crystal; space group; case; theory; result
ZrLi2SeO6; R-3, No. 148; at the lattice parameters of Li2ZrTeO6; DFT-r2SCAN; "average nearest-neighbor distance 1.898 Å; ⟨d⟩ from the Se site to its 6 NNs 1.819 Å"
Ba2In2O5; Ima2; -2.25% uniaxial strain along [100], other dimensions held; DFT-PBEsol; "average nearest-neighbor distance 2.196 Å; shortest bond length from O to its first coordination sphere 2.023 Å; maximum first-shell bond length around oxygen 2.150 Å"
ordered Hf0.4Ti0.6N; R-3m, No. 166; +1% uniaxial deformation along [11-20], cell otherwise fixed; DFT-PBE; "average nearest-neighbor distance 2.176 Å; shortest bond length from Hf to its first coordination sphere 2.215 Å; maximum first-shell bond length around hafnium 2.231 Å"
NiFe2; P-3m1, No. 164; under biaxial strain of +2% in the (0001) plane, other dimensions fixed; DFT-PBE; "average nearest-neighbor distance 2.537 Å; shortest bond length from Ni to its first coordination sphere 2.537 Å; maximum first-shell bond length around nickel 2.572 Å"
RbLiTa2O6; Amm2; -3% biaxial strain in the (001) plane, other dimensions held; DFT-PBE; "average nearest-neighbor distance 1.997 Å; shortest bond length from Li to its first coordination sphere 1.931 Å; maximum first-shell bond length around lithium 1.931 Å"
osmium diantimonide; Pnnm, No. 58; +2% uniaxial deformation along [100], cell otherwise fixed; DFT-r2SCAN; "average nearest-neighbor distance 2.660 Å; shortest bond length from Sb to its first coordination sphere 2.660 Å; maximum first-shell bond length around antimony 3.242 Å"
ordered W0.5Mo0.5N; P3m1, No. 156; +4.5% shear deformation between [1-100] and [11-20]; DFT-r2SCAN; "average nearest-neighbor distance 2.145 Å; shortest bond length from W to its first coordination sphere 2.110 Å; maximum first-shell bond length around tungsten 2.269 Å"
Ti4Si3Ge; Fmmm; +2.4% uniaxial strain along [001], other dimensions held; DFT-r2SCAN; "average nearest-neighbor distance 2.630 Å; shortest bond length from Ge to its first coordination sphere 2.630 Å; maximum first-shell bond length around germanium 2.904 Å"
AlGaInP3; P3m1, No. 156; at the lattice parameters of InGaAlAs3; DFT-PBE; "average nearest-neighbor distance 2.502 Å; ⟨d⟩ from the P site to its 4 NNs 2.553 Å"
vanadium borate; R-3c, No. 167; at the lattice parameters of CrBO3; DFT-PBEsol; "average nearest-neighbor distance 1.500 Å; ⟨d⟩ from the V site to its 6 NNs 1.988 Å"
MoTiSe4; P-6m2, No. 187; +0.75% shear deformation between [0001] and [11-20]; PBE+D3(BJ); "average nearest-neighbor distance 2.539 Å; shortest bond length from Ti to its first coordination sphere 2.535 Å; maximum first-shell bond length around titanium 2.540 Å"
HfZr2SiO8; C2/m; -3% uniaxial strain along [100], other dimensions held; DFT-PBEsol; "average nearest-neighbor distance 1.896 Å; shortest bond length from O to its first coordination sphere 1.807 Å; maximum first-shell bond length around oxygen 2.105 Å"
NbTaAsP; Imm2, No. 44; under biaxial strain of +1% in the (100) plane, other dimensions fixed; DFT-PBE; "average nearest-neighbor distance 2.577 Å; shortest bond length from Ta to its first coordination sphere 2.586 Å; maximum first-shell bond length around tantalum 2.650 Å"
α-Bi2SeO5; -; under biaxial strain of -4.5% in the (100) plane, other dimensions fixed; r²SCAN+D3(BJ); "average nearest-neighbor distance 1.919 Å; shortest bond length from O to its first coordination sphere 1.697 Å; maximum first-shell bond length around oxygen 2.400 Å"
Hf2PbBaO6; P4/mmm, No. 123; +3.6% shear deformation between [100] and [001]; DFT-r2SCAN; "average nearest-neighbor distance 2.227 Å; shortest bond length from O to its first coordination sphere 2.049 Å; maximum first-shell bond length around oxygen 2.091 Å"
příbramite (copper antimony diselenide); -; under biaxial strain of -3% in the (010) plane, other dimensions fixed; DFT-PBE; "average nearest-neighbor distance 2.451 Å; shortest bond length from Cu to its first coordination sphere 2.383 Å; maximum first-shell bond length around copper 2.409 Å"